First-principles data

DFT-r2SCAN predicts that Sr3TiO5 [I4/mcm] has a calculated E$_g$ of 3.47 eV.
DFT-HSE06 predicts that Ca$_2$MgBi$_2$ [Cmc2$_1$] has a calculated E$_g$ of 0.72 eV.
DFT-r2SCAN predicts that Al32AsN31 [P-43m] has a calculated E$_g$ of 2.56 eV.
DFT-r2SCAN predicts that cubic spinel ZnIn$_2$O$_4$ has a calculated E$_g$ of 1.92 eV.
DFT-HSE06 gives tetragonal ZrOS a calculated E$_g$ of 1.66 eV.
DFT-HSE06 gives Pt$_3$Ti(SO$_4$)$_4$ [P1] a calculated E$_g$ of 2.71 eV.
r2SCAN+rVV10 predicts that BaAl$_2$Te$_2$Se$_2$ [Cccm] has a calculated E$_g$ of 2.46 eV.
DFT-HSE06 predicts that RhPSe [P2$_1$3] has a calculated E$_g$ of 1.85 eV.
DFT-HSE06 predicts that Zn$_4$OS$_3$ [P$\bar{4}$3m] has a calculated E$_g$ of 2.31 eV.
DFT-HSE06 gives InSnF$_3$ [Cm] a calculated E$_g$ of 2.47 eV.
DFT-HSE06 gives SrZnOSe [P63mc] a calculated E$_g$ of 3.14 eV.
DFT-HSE06 predicts that Cd3TeS2 [Cmc21] has a calculated E$_g$ of 1.90 eV.
DFT-HSE06 gives KNd$_2$NbO$_6$ [P2$_1$/c] (remark: 4f levels left out) a calculated E$_g$ of 5.23 eV.
DFT-r2SCAN predicts that Zr$_8$C$_5$ [R$\bar{3}$m] has a calculated E$_g$ of 0.00 eV.
r2SCAN+rVV10 predicts that YAlS$_3$ [Ama2] has a calculated E$_g$ of 2.68 eV.
DFT-HSE06 predicts that BaLaGaO$_4$ [P2$_1$2$_1$2$_1$] has a calculated E$_g$ of 5.66 eV.